First-principles data

Q: What does transition-state theory on HSE06-D3(BJ)//r²SCAN+rVV10 give for the reaction Si3H8(g) → SiH(SiH3)2* + H* (dissociative adsorption) at neighbouring atoms of two dimers in one row (bare Si and bare Si) on otherwise H-terminated Si(001)-(2×1) (2.36 nm² cell) (remark: r2SCAN+rVV10 missed its lab check on barriers; the saddle may be that of another motion)?
A: The log10[k(1000 °C)/s⁻¹], starting from the adsorbed state is 12.1.

Task: estimate the transition-state theory on ωB97M-V//r²SCAN+rVV10 result for the reaction O-GaEt2* + NH3 → O-GaEt(NH2)* + C2H6 (co-reactant's ligand exchange; following O-H* + GaEt3 → O-GaEt2* + C2H6; the grafted Ga is bonded to one O and one OH of the surface) on α-cristobalite SiO2(101) with 4.9 single silanols per nm² (1.63 nm² cell) (remark: r2SCAN+rVV10 missed its lab check on barriers).
Answer: log10[k(400 °C)/s⁻¹], starting from the adsorbed state 2.5